Computed values

Fe2Co3Ga (P-3m1, #164); GGA-PBEsol; density of states N(E) averaged over approximately EF ± 0.4 eV: 0.641 states/eV per atom; spin polarisation near the Fermi level: -40.13 %; highest spin moment of any atom: 2.748 μB
SnMo3S2Te6 (P3m1, #156); HSE; density of states N(E) averaged over approximately EF ± 0.4 eV: 0.182 states/eV per atom
Ca2LuPd7P3 (I-4m2, #119); HSE; density of states N(E) averaged over approximately EF ± 0.4 eV: 0.275 states/eV per atom
W3Ti2Si2C7 (R3m), -1% uniaxial strain along [0001]; GGA-PBEsol; density of states N(E) averaged over approximately EF ± 0.4 eV: 0.396 states/eV per atom; strain energy: 0.859 meV per atom; uniaxial normal stress (compression negative): -2.537 GPa
Nb2VN3 (Cm, #8), -1.2% uniaxial strain along [100]; r²SCAN; density of states N(E) averaged over approximately EF ± 0.4 eV: 0.262 states/eV per atom; strain energy: 2.628 meV per atom; uniaxial normal stress (compression negative): -6.797 GPa
C20H16Br4FeS8Se8 (P-1, #2), +1% uniaxial strain along [010], other dimensions held; rVV10; density of states N(E) averaged over approximately EF ± 0.4 eV: 0.125 states/eV per atom; spin polarisation near the Fermi level: -42.04 %; highest spin moment of any atom: 3.600 μB
CoPd3Au2Sn8 (Pm, #6); DFT-LDA; density of states N(E) averaged over approximately EF ± 0.4 eV: 0.418 states/eV per atom
TaV3B4 (P-1, #2); BEEF-vdW; density of states N(E) averaged over approximately EF ± 0.4 eV: 0.323 states/eV per atom
Ta2WVS8 (Imm2), at 0.5 GPa; DFT-LDA; density of states N(E) averaged over approximately EF ± 0.4 eV: 0.562 states/eV per atom
Co8Fe4SnSi3 (Pm-3m, #221); GGA-PBEsol; density of states N(E) averaged over approximately EF ± 0.4 eV: 1.091 states/eV per atom; spin polarisation near the Fermi level: -64.36 %; highest spin moment of any atom: 2.700 μB
KV2Br6 (P-31m), spins alternating (0001) planes; SOGGA; density of states N(E) averaged over approximately EF ± 0.4 eV: 0.709 states/eV per atom; highest spin moment of any atom: 2.287 μB
Cr5NiTe8 (P2/m, #10), -1.5% biaxial strain in the (001) plane; r²SCAN; density of states N(E) averaged over approximately EF ± 0.4 eV: 0.387 states/eV per atom; spin polarisation near the Fermi level: 14.82 %; highest spin moment of any atom: 3.472 μB